With r2SCAN with independent particles and HSE06's gap, where absorption reaches 1 per μm, we obtain for monoclinic Mg3As2I12 [P2/m] a photon energy at which absorption reaches 1 per μm of 2.96 eV.

Calculations on tetragonal zinc gallium telluride Zn4Ga2Te5 [I41/amd] with r2SCAN+rVV10 with independent particles and HSE06's gap, where absorption reaches 1 per μm (remark: 0.80 eV above the gap) yield a photon energy at which absorption reaches 1 per μm of 1.43 eV.